First-principles data

compound	case	functional	remark	result
bare α-quartz SiO2(0001), closed by siloxane bridges	band of the Si-O stretch of O bonded to Hf and Si (mixed with the motion of the slab's own bonds; one mode per cell) at the reacting site after the step HfCl4 → HfCl3* + Cl*, simulation cell of 1.4 nm²	PBEsol	not checked against measurements; the product may have lower forms; rough, from few k-points	infrared intensity (per cell, summed over both in-plane directions) 180 km/mol
NH2/H-terminated Si(100)-(2×1) (one of each per dimer, all NH2 on the same side of the dimer row)	band of the bend of NH bonded to Mo and Si (the higher in wavenumber of 2 such; one mode per cell) at the reacting site after the step N-H* + MoO2Cl2 → N-MoO2Cl* + HCl, simulation cell of 1.2 nm²	rev-vdW-DF2	not checked against measurements; the product may have lower forms	infrared intensity (per cell, field normal to the surface) 16 km/mol